compound, symmetry, case, theory, calculated band gap E_g [eV]
HfZr2C3, No. 164, -, HSE06, 0.00
TaW4, I4/m, "(100) surface, 10.7 Å film", LDA, 0.00